DFT results

HfNbSnS6 [Cm] was studied in rev-vdW-DF2, where its energy of formation equals -1.09 eV/atom.
Sc2AsSb [R-3m] was studied in SCAN (remark: doubtful: it includes the strain energy of another functional's geometry), where its energy of formation equals -1.27 eV/atom.